According to r2SCAN meta-GGA, InB2As3 in P6_3mc has a density of states within about 0.4 eV of the Fermi level of 0.253 states/eV per atom. According to BLYP, Nb3Al4C6 in R-3m has a density of states within about 0.4 eV of the Fermi level of 0.262 states/eV per atom. At the AM05 level, NiCoFe2Ge8 in Immm shows a density of states within about 0.4 eV of the Fermi level of 0.410 states/eV per atom, a spin polarisation near the Fermi level of 16.42 % and a largest spin moment on one atom of 0.598 μB. According to PBEsol+SOC, MgMn5Se6 in P-62m has a density of states within about 0.4 eV of the Fermi level of 0.349 states/eV per atom, a largest spin moment on one atom of 4.352 μB and a largest orbital moment on one atom, in size of 0.010 μB. According to vdW-DF-C09, Pb4Ge7C5 in Pm (at 10 GPa) has a density of states within about 0.4 eV of the Fermi level of 0.265 states/eV per atom. At the r2SCAN meta-GGA level, CrZrP in Pnma shows a density of states within about 0.4 eV of the Fermi level of 0.406 states/eV per atom, a shear modulus (Hill average) of 108.7 GPa, a Young's modulus (Hill average) of 261.7 GPa, a largest spin moment on one atom of 2.733 μB, a Poisson's ratio (Hill average) of 0.204 and a longitudinal speed of sound in a polycrystal of 6.830 km/s. According to HSE06 hybrid DFT, YZnSn in P63/mmc has a density of states within about 0.4 eV of the Fermi level of 0.146 states/eV per atom. At the r2SCAN meta-GGA level, Ir3Ru3ZrHf2Sc3 in Imm2 (-2.25% biaxial strain in the (010) plane, other dimensions held) shows a density of states within about 0.4 eV of the Fermi level of 0.265 states/eV per atom, an energy relative to the unstrained cell of 25.01 meV/atom and a mean in-plane stress, positive in tension of -11.20 GPa. According to TPSS, Sb2Al5P4As3 in R3m has a density of states within about 0.4 eV of the Fermi level of 0.317 states/eV per atom. At the r2SCAN meta-GGA level, WRh2MnO8 in Cmmm (-3.6% biaxial strain in the (100) plane) shows a density of states within about 0.4 eV of the Fermi level of 0.303 states/eV per atom, a spin polarisation near the Fermi level of 16.55 %, a largest spin moment on one atom of 2.919 μB, an energy relative to the unstrained cell of 54.36 meV/atom and a mean in-plane stress, positive in tension of -24.72 GPa. According to DFT-LDA, CrHf2Si2 in C2/m (no spin) has a density of states within about 0.4 eV of the Fermi level of 0.749 states/eV per atom. According to BEEF-vdW, Cu3CaO4 in Pm-3n has a density of states within about 0.4 eV of the Fermi level of 0.406 states/eV per atom. According to mBEEF, AlCo8 in I4/mmm (spins ferromagnetic) has a density of states within about 0.4 eV of the Fermi level of 0.582 states/eV per atom, a spin polarisation near the Fermi level of -48.26 % and a largest spin moment on one atom of 1.676 μB. At the r2SCAN meta-GGA level, CoIr9Ru2 in P4/mmm (at 4.5 GPa) shows a density of states within about 0.4 eV of the Fermi level of 0.909 states/eV per atom, a spin polarisation near the Fermi level of -2.40 % and a largest spin moment on one atom of 1.949 μB. At the optB86b-vdW level, Rh2USi2 in I4/mmm shows a density of states within about 0.4 eV of the Fermi level of 1.399 states/eV per atom and a largest spin moment on one atom of 1.662 μB. In experiments on it, the ordered moment is 2 μB (ThCr2Si2 type, for U). According to GGA-PBEsol, MnV2S2Se2 in C2/m (spins 120° spiral) has a density of states within about 0.4 eV of the Fermi level of 0.906 states/eV per atom, a largest spin moment on one atom of 2.247 μB and an energy relative to the parallel start of 66.09 meV per Mn atom. At the GGA-PBEsol level, MnFePtPd in Imm2 (on the lattice of MnFePtNi) shows a density of states within about 0.4 eV of the Fermi level of 1.169 states/eV per atom, a shear modulus (Hill average) of 125.3 GPa, a Young's modulus (Hill average) of 326.4 GPa, a largest spin moment on one atom of 2.678 μB, a Poisson's ratio (Hill average) of 0.302 and a longitudinal speed of sound in a polycrystal of 5.584 km/s. At the GGA-PBEsol level, Pd6CoFe5 in Immm shows a density of states within about 0.4 eV of the Fermi level of 0.780 states/eV per atom, a spin polarisation near the Fermi level of -60.39 % and a largest spin moment on one atom of 2.998 μB. According to mBEEF, Ta11Cr in Cmmm (at 8 GPa) has a density of states within about 0.4 eV of the Fermi level of 1.212 states/eV per atom. According to MS2, MoFe2 in P6_3/mmc (+1.5% biaxial strain in the (11-20) plane) has a density of states within about 0.4 eV of the Fermi level of 0.998 states/eV per atom, a spin polarisation near the Fermi level of 0.33 % and a largest spin moment on one atom of 1.614 μB. At the r2SCAN meta-GGA level, AgNi2S4 in P2/m (at 3 GPa) shows a density of states within about 0.4 eV of the Fermi level of 0.337 states/eV per atom. At the r2SCAN meta-GGA level, NiPdMo2Si2 in F-43m shows a density of states within about 0.4 eV of the Fermi level of 0.660 states/eV per atom, a spin polarisation near the Fermi level of 48.33 % and a largest spin moment on one atom of 1.566 μB. According to MVS, Ti3Ni4Ge2Si2 in Immm (+2% biaxial strain in the (001) plane) has a density of states within about 0.4 eV of the Fermi level of 0.520 states/eV per atom. According to DFT-LDA, Ga2ZnCo9 in P4/mmm (-4.5% biaxial strain in the (001) plane) has a density of states within about 0.4 eV of the Fermi level of 1.480 states/eV per atom, a spin polarisation near the Fermi level of -60.55 % and a largest spin moment on one atom of 1.486 μB.